Simulation summary

## RuAl (CsCl prototype) with Al replaced by Ni at the Σ5 [001](310) STGB, 3.55 solute atoms per nm²
PBEsol results
remark: the functionals differ on the solute's moment
moment on the Ni solute atom: 0.00 μB

## amorphous In-Ga-Zn oxide (In:Ga:Zn = 5:1:3), In atom (bonded to 5 O; to 6 O without the defect; 2.60 Å from the defect) at an O vacancy (charge +2; the missing O was bonded to 3 In and 1 Zn; nearest metals In at 2.3 Å, In at 2.3 Å, Zn at 2.6 Å, In at 2.6 Å and In at 3.7 Å)
r²SCAN results
remark: not checked against measurements; a learned potential made the glass; without the cell's charged background, about 0.2 eV higher per unit of positive charge; with the core hole its sign may differ
initial-state ΔBE(In 1s) vs. the In mean in the defect-free film: 0.46 eV
initial-state ΔBE(In 1s) vs. the same atom without the defect: 0.25 eV

## gaseous CH2Cl2, name: dichloromethane
ωB97M-V//ωB97X-D3(BJ) results
vertical IP: 11.34 eV
IE_ad: 10.97 eV

## Sn substituted at the Ta position in non-crystalline Ta50Si20N30, mean over sites
PBEsol on r2SCAN geometries results
remark: not checked against measurements; a learned potential made the glass
ΔE_sub, reference: bulk Sn, bulk Ta: 2.55 eV

## NbPtSi (Pnma), r2SCAN structure, axes b < a < c
LAK + Boltzmann transport with a constant mean free path results
remark: the same calculation in r2SCAN missed its lab check
apparent Hall density at T = 295 K based on the magnitude of the average R_H: 1.93 ×10²² cm⁻³
Hall mobility per nm of mean free path at 295 K: 1.61 cm2/V·s

## wurtzite zinc(II) oxide, diffusion of interstitial hydrogen, path: the lowest for long-range travel, charge +1
r²SCAN results
remark: a rival form or path lies close; not checked against measurements
lowest eigenvalue of the saddle-point elastic dipole tensor relative to the orientation-averaged ground state (positive for lattice expansion): -10.3 eV
second-largest eigenvalue of the migration dipole tensor P_sad − ⟨P_gs⟩, ground state averaged over its orientations, positive sign for dilation: -3.0 eV
maximum eigenvalue of the elastic dipole difference P_saddle − ⟨P_gs⟩, with ⟨ ⟩ the average over orientations (positive = expansive): -0.9 eV

## gaseous OsI3⁻, quintet, anion of: osmium triiodide
PBE0-D3(BJ)//ωB97X-D3(BJ) results
quintet-to-triplet electronic energy change: 0.52 eV

## process RhF5(g) + e⁻ → RhF4(g) + F⁺(g) + 2e⁻
PBE0-D3(BJ)//ωB97X-D3(BJ) results
remark: not checked against measurements
0 K thermochemical threshold energy: 18.88 eV

## phosphosilicate glass with one P to eight Si (modelled as Si32P4O74), one HF molecule
rev-vdW-DF2 on r2SCAN+rVV10 geometries results
remark: not checked against measurements; the glass is a bond-switching model; in some cells a lower path may be missing
5-cell median of the bottleneck energy on the easiest permeation path through the glass, relative to the permeant in vacuum: 0.03 eV
median E_a for diffusion (highest transition state on the easiest route through the glass vs. the most stable site, n = 5 cells): 0.69 eV

## the gas-phase dissociative ionization e⁻ + MoHF4 → MoF4 + H⁺ + 2 e⁻
PBE0-D3(BJ)//ωB97X-D3(BJ) results
remark: not checked against measurements
0 K thermochemical threshold energy: 15.30 eV

## vacancy-compensated Zn-doped wurtzite Al0.75Sc0.25N (Zn on 12.5% of cation sites, vacancies on 4.17% of N sites), stress-free, one quasi-random Al30Sc12Zn6N46 cell
HSE06 on r2SCAN+rVV10 geometries results
remark: this method missed its lab check
calculated bandgap energy (counting any defect levels): 2.21 eV

## Mn at the Σ9 (111)/(-1-15)[1-10] ATGB of fcc Cu, substituting on the most open Cu site, one solute atom per 1.00 nm²
r²SCAN results
remark: this method missed its lab check
segregation energy relative to a substitutional site in bulk Cu (negative = favorable segregation): -0.26 eV

## α-cristobalite SiO2(101) slab with single (Q3) silanols at a coverage of 4.9 nm⁻², Al atom (in C4H9AlO; bonded to O and C, and to 2 O of the surface) of the adsorbed product of the step O-AlMe(OiPr)* + H → O-Al(OiPr)(CH2)* + H2 (earlier: AlMe2(OiPr) monomer binds at O-H and loses Me as CH4), coverage 0.61 per nm²
r2SCAN ΔSCF on r2SCAN+rVV10 geometries results
remark: its lab check passed, but had no case like this; its calibration, in a metal, may not carry over; the product may have lower forms
E_B(Al 2p3/2) (adsorbate-free surface E_vac = 0, calibrated to one experimental line): 79.58 eV

## an O vacancy in a stack of orthorhombic Hf0.5Zr0.5O2 between W(001) electrodes, 2.0 Å from the electrode's outer plane at interface 1, at a site bonded to 2 Hf + 1 W, 7.5×10¹³ per cm²
r²SCAN results
remark: one site in one model
electron transfer to the electrode from the defect (QTAIM/Bader), number of electrons: 0.78
smallest tungsten–hafnium distance spanning the vacancy: 3.04 angstrom

## O2 adsorbed on Rh(111) precovered with 6.0 CO per nm², 1.01 nm² cell
RPBE//rev-vdW-DF2 results
remark: the same calculation in rev-vdW-DF2 missed its lab check on clean surfaces
surface binding energy of the adsorbate, E_b (negative if bound): -0.67 eV

## interface-adjacent O vacancy for o-Hf0.5Zr0.5O2(100) on a-SiO2, 3.0 Å into the orthorhombic Hf0.5Zr0.5O2 from interface 1, total charge +1, reaction: H in the O vacancy → the vacancy + H on a nearby anion
HSE06 results
remark: one path at one site in one model; not checked against measurements
barrier for the forward reaction: 2.93 eV
E_a,rev: 1.14 eV
reaction energy ΔE_r (E_FS − E_IS): 1.78 eV

## In-doped wurtzite AlN with In on 8.33% of cation sites, (0001) film at +1% biaxial strain, one quasi-random Al44In4N48 cell
r2SCAN+rVV10 results
effective coordination number of Al: 4.0
average bond distance of Al to its bonded neighbors: 1.904 angstrom
effective coordination number of In: 4.0
average bond distance of In to its bonded neighbors: 2.116 angstrom
effective coordination number of N: 3.9
average bond distance of N to its bonded neighbors: 1.912 angstrom

## Al(CH3) overlayer on W(110), 1.14 nm² cell
r2SCAN+rVV10//rev-vdW-DF2 results
remark: not checked against measurements; a forced packing, past saturation
mean formation energy per adsorbate at 11.4 per nm², against Al(s), CH4(g) and H2(g): -0.59 eV
mean formation energy per adsorbate at 12.3 per nm², against Al(s), CH4(g) and H2(g): -0.31 eV

## WCl5/Ge(100)-p(2×2), clean surface with buckled dimers, coverage 0.78 per nm², intact
rev-vdW-DF2//r2SCAN+rVV10 results
remark: the same calculation in r2SCAN+rVV10 missed its lab check; the gap nearly closes, so it's sensitive to the cell and method
adsorption energy, negative when adsorption is favourable: -1.95 eV

## Ge–H bond rupture in aqueous medium with F⁻ as the etching species (SiGe represented by the cluster GeH(SiH3)F–H), 3 further explicit waters, etchant at 1 mol/L, associative path
DLPNO-CCSD(T)/CBS//B3LYP-D4 plus ωB97M-V/SMD solvation results
remark: this method missed its lab check; ωB97M-V's barriers for Ge and SiGe are far above those from measured etch rates
Gibbs free energy barrier at 25 °C (largest rise from the reactants or any preceding minimum): 164.3 kJ mol⁻¹
base-10 logarithm of the per-bond Eyring rate in s⁻¹ at 25 °C and an etchant concentration of 1 mol L⁻¹: -16.0

## an adatom of Ti on free-standing monolayer 1T-ZrS2
r2SCAN+rVV10 results
remark: not checked against measurements
E_f^0 referenced to hcp titanium: 0.18 eV

## transition state in the aqueous cleavage of the Sn-O bond of Sn(OH)3-OSn(OH)3 (a cluster model of SnO2) by water, 1 further explicit water, in pure water, hydrolysis; at this point: Sn-O breaks
B3LYP-D4/C-PCM results
Sn-O bond distance (bond to the leaving group): 3.187 angstrom
absolute value of the imaginary frequency: 78 cm⁻¹

## α-quartz germanium oxide (P3121), point defect Na(i), with the pure elements as reservoirs
HSE06 results
remark: a lower state may be missing; not checked against measurements
defect formation enthalpy with the Fermi energy at midgap: -2.23 eV
equilibrium charge state for a mid-gap Fermi level: 1 e
defect formation energy ΔH_D,q (q = +1, E_F = E_V): -5.16 eV

## O-deficient site (V_O) with added H close to the a-HfO2/a-InGa3Zn2O8 interface, 0.7 Å into the amorphous InGa3Zn2O8 from interface 2
HSE06 results
remark: one site in one model; shallow levels aren't counted; the passivant doesn't stay bonded at the defect; a nearby site is lower; a lower state of another sort isn't counted; includes a wider rearrangement of the stack; its depth differs with its charge
thermodynamically stable charge state for all Fermi levels in the gap of amorphous InGa3Zn2O8: 3 e

## overall reaction W(C6H6)2(g) + (2/3) Si3H8(g) = WSi2(s) + 2 C6H6(g) + (8/3) H2(g)
r2SCAN+rVV10//rev-vdW-DF2 results
remark: this method missed its lab check, putting depositions too far uphill
ZPE-uncorrected reaction energy (electronic energies only): -4.08 eV
Gibbs free energy of reaction at 200 °C and 1 bar partial pressure of each gas: -5.75 eV
Gibbs free energy of reaction at 300 °C and 1 bar partial pressure of each gas: -6.08 eV
Gibbs free energy of reaction at 400 °C and 1 bar partial pressure of each gas: -6.41 eV

## amorphous InGaZnO4 (cooled at 270 K/ps), O atom (bonded to 1 In, 2 Ga and 1 Zn at 1.90 to 2.27 Å), defect-free, quenched sample 7
LAK on r2SCAN geometries results
remark: such values missed their lab check; a learned potential made the glass; the sign means little, as η is near 1
¹⁷O C_Q: -1.99 MHz

## single Mo adatom on Ta(110) with 0.25 ML Pd substituted into the top layer
PBEsol results
remark: the same calculation in r2SCAN+rVV10 missed its lab check on metal adatoms; the added element's arrangement is assumed
adsorption energy relative to the free atom (negative = bound): -5.541 eV

## a bilayer of H-MoSTe (Te-Mo-S from the bottom) on WSe2 in AbA CaC stacking, sites lettered from the bottom, anions in capitals, strained to a common lattice
LDA results
remark: not checked against measurements
calculated bandgap energy: 1.01 eV

## AlH(CH3)2Cl(ads) → AlH(CH3)2(ads) + Cl(ads) on IrAl(110) with mixed Al/Ir termination
harmonic transition-state theory on r2SCAN+rVV10//rev-vdW-DF2 results
remark: the same calculation in rev-vdW-DF2 missed its lab check on barriers; a bond is so stretched that an adsorbate may be little more than its pieces
decadic logarithm of the forward rate coefficient in s⁻¹ at 200 °C: 10.1
decadic logarithm of the forward rate coefficient in s⁻¹ at 300 °C: 10.6
decadic logarithm of the forward rate coefficient in s⁻¹ at 400 °C: 11.0
log₁₀(k_−1/s⁻¹), reverse step, per site with θ = 1 for each reacting adsorbate, T = 300 °C: 11.1

## TiCpCl3 dechlorination (TiCpCl3* + AlH2* → TiCpCl2* + AlH2Cl*) on the Al termination of γ-TiAl(110)
rev-vdW-DF2 results
remark: this method puts whole depositions too far uphill; a bond is so stretched that an adsorbate may be little more than its pieces
ΔE_r (each adsorbed species calculated separately): -1.33 eV

## a Ge vacancy near the interface of pseudomorphic Si0.5Ge0.5 on Si(001), 0.7 Å into the Si0.5Ge0.5 from interface 1, at a site bonded to 1 Ge + 3 Si
HSE06 results
remark: one site in one model; a nearby site is lower; a lower state of another sort isn't counted; includes a wider rearrangement of the stack; this method missed its lab check
effective electron correlation energy, U_eff, of the defect in charge state -1: 0.11 eV

## monoclinic (P21/c) ZrO2 with In on 12.5% of the cation sites and Ta on 12.5% of the cation sites, stress-free, one quasi-random Zr24In4Ta4O64 cell
HSE06 results
remark: not checked against measurements
average ion-clamped dielectric constant ε_∞: 4.53